Simulation summary

The band of the Mo-O stretch of O bonded to Mo and Si (mixed with the Si-O stretch of O bonded to Mo and Si; one mode per cell) at the reacting site before the step O-MoCl4* + AlMe3 → O-MoMeCl3* + AlMe2Cl (earlier: MoCl5 binds at O-H and loses Cl as HCl) on α-cristobalite SiO2(101) slab bearing 4.9 single silanols (≡Si-OH) per square nanometer of surface (1.6 nm² surface cell) was studied in GGA-PBEsol (remark: such values missed their lab check in r2SCAN+rVV10), where its harmonic vibrational frequency equals 949 1/cm. Within r²SCAN, Co on Hf's site in HfSiO4 (I41/amd) (net spin 3 μB at charge -2 and 2 μB at charge -3) (remark: such values missed their lab check) is found to have a relaxation energy in charge state -2, from the equilibrium geometry of charge state -3 of 1.05 eV, a S_HR in charge state -2, from the geometry of charge state -3 of 28, an energy of the effective phonon mode at charge -2, 1D configuration coordinate for the -2/-3 transition of 29 meV, an energy of the effective phonon mode at charge -3, 1D configuration coordinate for the -2/-3 transition of 24 meV and an emission bandwidth at 0 K for hole capture by a center of charge -3 of 0.54 eV. Within PBEsol ΔSCF on r2SCAN+rVV10 geometries, a C atom (bonded to 3 H and C) of intact adsorbed BuSH on bare (-111) surface of monoclinic HfO2 (adsorbed at a surface density of 0.76 × 10¹⁴ per cm²) (remark: its lab check passed, but had no case like this) is found to have a C 1s core-level binding energy (CLBE, from the surface's pre-adsorption vacuum level, aligned to one measured peak) of 289.76 eV. The band of the Hf-Cl stretch of Cl bonded to Hf (the higher in wavenumber of 2 such; one mode per cell) at the reacting site before the step HfCl3* → HfCl2* + Cl* (earlier: HfCl4 dissociates at its bond to Cl) on p(2×2) asymmetric-dimer phase of bare Si(100) (1.2 nm² surface cell) was studied in rev-vdW-DF2 (remark: not checked against measurements), where its absolute IR intensity A per cell (E-field perpendicular to the surface) equals 17 km/mol. Within rev-vdW-DF2, Ru(Me-amd)2(CO)2 adsorbed on Ru(0001) precovered with 10.1 H per nm² (1.59 nm² cell, Me-amd: N,N'-dimethylacetamidinate) (remark: the search may have missed a lower arrangement of the layer) is found to have a Δφ on adsorption of -1.13 eV. Within harmonic transition-state theory on optB88-vdW//rev-vdW-DF2, the reaction Rh(acac)(CO)2* → Rh(CH3C(O)CHC(CH2)O)(CO)2* + H* on Rh(211) precovered with 7.3 CO per nm² (1.78 nm² cell, acac: acetylacetonate) (remark: the same calculation in rev-vdW-DF2 missed its lab check on clean surfaces' barriers; the barrier may be too high, as the path starts above the reactants' lowest state; may be too fast, as any rise to the separated fragments isn't counted) is found to have a log10 k_f(200 °C) in s⁻¹ of 5.0, a log10 k_f(300 °C) in s⁻¹ of 6.2, a log10 k_f(400 °C) in s⁻¹ of 7.1 and a log10 of the reactive uptake coefficient at 300 °C, excluding site blocking by the layer of 0.0. Within r²SCAN, F on N's site next to S on N's site in wurtzite GaN (P63mc) (charge +1) (remark: such values missed their lab check) is found to have an initial-state N 1s BE shift vs. pristine bulk (one atom, 2.6 Å from defect center) of 0.49 eV, an initial-state N 1s BE shift vs. pristine bulk (one atom, 2.7 Å from defect center) of 0.54 eV, an initial-state N 1s BE shift vs. pristine bulk (one atom, 3.2 Å from defect center) of 0.16 eV, an initial-state N 1s BE shift vs. pristine bulk (one atom, 3.4 Å from defect center) of 0.30 eV, an initial-state N 1s BE shift vs. pristine bulk (one atom, 3.6 Å from defect center) of 0.66 eV and an initial-state N 1s BE shift vs. pristine bulk (one atom, 4.1 Å from defect center) of 0.43 eV. Within LAK on r2SCAN geometries, a Ga atom (bonded to 4 O; 3.31 Å from the defect) at an O vacancy (charge 0; the missing O was bonded to 1 Ga and 3 Zn; nearest metals Zn at 1.6 Å, Zn at 1.6 Å, Zn at 1.9 Å, Ga at 2.2 Å and Ga at 3.2 Å) in amorphous GaZnO_x (Ga/Zn = 1/1) (remark: such values missed their lab check; a learned potential made the glass) is found to have a ⁷¹Ga NMR quadrupolar coupling parameter C_Q of -7.2 MHz. An O atom (bonded to 3 In and 1 Ga; to 2 In and 1 Ga without the defect; 2.97 Å from the defect) at interstitial H (charge -1; as H on metal; nearest metals In at 1.9 Å, In at 1.9 Å, Ga at 2.6 Å, In at 3.2 Å and Ga at 3.3 Å) in amorphous InGaO_x (In/Ga = 2/1) was studied in r²SCAN (remark: such values missed their lab check; a learned potential made the glass; usually not the lowest form at this charge; includes a lasting rearrangement of the glass), where its ¹⁷O C_Q equals -2.15 MHz and its EFG tensor asymmetry equals 0.52. CH3OH adsorbed on the Ir(100) surface was studied in r2SCAN+rVV10//rev-vdW-DF2 (remark: the same calculation in rev-vdW-DF2 missed its lab check), where its E_ad (negative = bound) equals -0.93 eV and its E_form (ref. CH4(g), H2O(g), H2(g)) equals 0.35 eV. Within r2SCAN on HSE06 geometries, the lanthanum–vacancy complex (La_Zr–V_O) in m-zirconium oxide (charge -2, spin 1/2, on the O site with 3 Zr at a mean 2.09 Å, about C1 symmetry, nucleus: Zr with 7 O at 2.11 to 2.26 Å, 3.27 Å from the atom with the most spin) (remark: not checked against measurements) is found to have an e²qQ/h (⁹¹Zr) of -16.2 MHz. Within LAK on r2SCAN geometries, an O atom (bonded to 1 In and 2 Ga; 3.44 Å from the defect) at interstitial H (charge +1; as a hydroxyl; nearest metals Ga at 2.4 Å, Ga at 2.4 Å, Ga at 3.0 Å, Ga at 3.1 Å and In at 3.4 Å) in amorphous InGaO_x (In/Ga = 1/2) (remark: such values missed their lab check; a learned potential made the glass) is found to have a ¹⁷O C_Q of -4.88 MHz. an additional Ba atom in porous low-k organosilicate (SiCOH) containing two CH3 groups for every three Si (Fermi level at the middle of the band gap) was studied in PBEsol on r2SCAN geometries (remark: not checked against measurements; the glass is a bond-switching model), where its lowest-energy charge state equals 2 e. The reaction La-O + H2 → La-H + H-O of one molecule with one La-O bond in amorphous LaAlO3 (lowest found in a search over such bonds) was studied in r2SCAN+rVV10 (remark: this method missed its lab check on reaction energies; a learned potential made the glass; the search is unsure in glasses with a metal; the attacked bond doesn't fully break), where its net reaction energy E_rxn (reference: molecule in vacuum and empty glass matrix, negative values favorable) equals -0.21 eV. Within r²SCAN, N on O's site next to S on O's site in wurtzite ZnO (P63mc) (charge -1, C1 symmetry, local vibrational mode: the highest of 4) is found to have a kinetic energy distribution (KED) fraction for the N atom in the defect of 0.86, a fraction of the mode's kinetic energy on a Zn atom 1.90 Å from the defect's N atom of 0.04, a fraction of the mode's kinetic energy on a Zn atom 1.91 Å from the defect's N atom of 0.03 and a vibration angle of the defect's N atom with respect to the c-axis of 72 °. The gallium–vacancy complex (Ga_Al–V_O) in theta-aluminium oxide (charge state +1, S = 1/2, at the Al site coordinated by 4 O (average distance 1.77 Å) and the O site coordinated by 3 Al (average distance 1.83 Å), approximately Cs symmetry) was studied in DD-PBE0 on HSE06 geometries (remark: this charge is never the stable one), where its integrated spin density summed over all Al sites equals 0.17 electrons, its integrated spin density summed over all Ga sites equals 0.49 electrons and its integrated spin density summed over all O sites equals 0.34 electrons. Rhodium replacing gallium in beta-gallia (#12) (Ga site type: 6 × O at mean 2.00 Å, spin polarization 2 μB at q = +2 and 1 μB at q = +1) was studied in DD-r2SCAN + one-dimensional multiphonon theory with HSE06 coupling (remark: the host also self-traps holes; the repulsion is overstated; such values missed their lab check badly, and real capture can be far faster), where its direct multiphonon hole capture cross-section at 300 K, charge state +1 equals 4e-21 cm². Within r2SCAN on HSE06 geometries, ruthenium replacing silicon in 4H-carborundum (#186) (4H host, h site of the Si sublattice, -1 charge state, spin-1/2, near-Cs symmetry) is found to have an integrated spin density summed over all C sites of 0.32 electrons, an integrated spin density summed over all Ru sites of 0.42 electrons and an integrated spin density summed over all Si sites of 0.26 electrons. An N atom (in a molecule with no bond to the surface; bonded to H and 2 C) of intact adsorbed pyrrole on pristine Cu(111) (adsorbed at a surface density of 1.14 × 10¹⁴ per cm²) was studied in r2SCAN on r2SCAN+rVV10 geometries (remark: a charge-transfer final state, so the main line may lie higher), where its final-state partial charge on N from Bader analysis, including the charge of the core hole equals -1.31 e and its ΔN_Bader of the adsorbate (core-hole state minus ground state, overestimates charge transfer) equals 0.55. the surface reaction MoCl5* + H* → MoCl4* + HCl* on an Mo/Si-terminated tetragonal MoSi2(110) slab was studied in rev-vdW-DF2 (remark: this method puts whole depositions too far uphill), where its energy change of the surface reaction, each species adsorbed on its own equals 0.64 eV. Within r²SCAN, argon at an interstitial site in tetragonal barium titanium oxide (remark: the perfect host is probably unstable at 0 K; the guest may have taken a host atom's site; this charge state isn't settled) is found to have a distance between Ar and its nearest neighbor O in the +3 charge state of 2.35 Å. amorphous indium tungsten zinc oxide (In:W:Zn = 3:1:2 in atomic ratio) with interstitial hydrogen (total charge -1, r(In–H) = 1.73 Å, r(H···O) = 2.62 Å to the nearest O) was studied in r²SCAN (remark: a learned potential made the glass; this method's wavenumbers just missed their lab check), where its top harmonic frequency among the H vibrations equals 1757 1/cm and its net Bader charge of H equals -0.34 e. The boron–phosphorus complex (B_Ge–P_Si) in zincblende SiGe (ordered alloy phase, net charge 0, trigonal (C3v) defect symmetry) was studied in PBEsol at r2SCAN's lattice, where its length of the P–B bond at the defect center in a supercell of 64 lattice sites with single-k-point sampling equals 2.064 Å. Within HSE06-D3(BJ) on r2SCAN+rVV10 geometries, a bilayer of ZrSSe (Se-Zr-S from the bottom) on SnS2 midway between AbC AbC and AbC BcA stacking (sites lettered from the bottom, anions in capitals, strained to a common lattice) (remark: not checked against measurements) is found to have an electrostatic potential of the top vacuum region relative to the bottom one of 38.0 mV. An In atom (bonded to 5 O; to 6 O without the defect; 2.47 Å from the defect) at an O vacancy with one H 2.8 Å away (charge -1; as H on metal; the missing O was bonded to 2 In and 1 Zn; the metals nearest to the vacant site are In at 1.8 Å, Zn at 1.9 Å, In at 2.5 Å, Zn at 2.7 Å and In at 3.6 Å) in amorphous InZnO_x (In/Zn = 5/1) was studied in HSE06 on r2SCAN geometries (remark: such values missed their lab check, which had only other elements; a learned potential made the glass; it may ionize in a larger cell; metals trap two of the electrons, and in HSE06 such forms are almost never as stable as charge +1), where its ¹¹⁵In quadrupolar coupling constant C_Q equals -296 MHz. Within ωB97M-V with measured sublimation enthalpies, the reaction Ni(Me-amd)2(g) + 15 O3(g) → Ni(s) + 4 CO2(g) + 4 HCN(g) + 15 O2(g) + 7 H2O(g) (Me-amd: N,N'-dimethylacetamidinate) (remark: this method missed its lab check) is found to have a ΔH_r at 298 K of -57.39 eV. Within rev-vdW-DF2 with spin-orbit coupling, a bilayer of GaSe-type Ga2SSe (Se-Ga-Ga-S from the bottom) on SnS2 in AbC AccA stacking (stacking listed bottom to top, anions in uppercase, layers strained to a common in-plane lattice constant) (remark: not checked against measurements) is found to have a calculated E_gap of 0.65 eV. Copper replacing aluminum in AlSb (aluminium antimonide) was studied in HSE, where its distance between Cu and its nearest neighbor Sb in the -1 charge state equals 2.54 Å, its magnitude of the Cu displacement from its lattice site for defect charge -1 equals 0.01 Å, its distance between Cu and its nearest neighbor Sb in the -2 charge state equals 2.54 Å and its magnitude of the Cu displacement from its lattice site for defect charge -2 equals 0.03 Å. Within r2SCAN+rVV10, monoclinic (P21/c) ZrO2 with La on 6.25% of the cation sites and Nb on 6.25% of the cation sites (clamped to the polar phase's (001) plane at -2% biaxial strain, in its own lowest orientation, one quasi-random Zr28La2Nb2O64 cell) (remark: not checked against measurements) is found to have a calculated E_gap (counting any defect levels) of 3.59 eV. Within HSE06-D3(BJ)//r2SCAN+rVV10, the ligand transfer Cl* + Htfac → tfac* + HCl (tfac = trifluoroacetylacetonate), which hands tfac to a top Cu atom (originally bonded to 3 Cl) on (110) CuCl surface (1.60 nm² supercell) (remark: r2SCAN+rVV10 missed its lab check on barriers; includes a rearrangement after desorption; no saddle was found; the whole slab distorted, so it may not be the real surface) is found to have an overall activation barrier including product desorption (maximum energy increase from any state to a subsequent one) of 2.41 eV. Within optB88-vdW//rev-vdW-DF2, dissociation of adsorbed Al(N(CH3)2)2(EtCp) into Al(N(CH3)2)2* and EtCp* on Al/Ir-terminated IrAl(110) (remark: the same calculation in rev-vdW-DF2 missed its lab check; an adsorbate's ring lies on the surface, and has nearly left its metal) is found to have an intrinsic activation energy of the surface step, from the adsorbed reactant of 0.62 eV.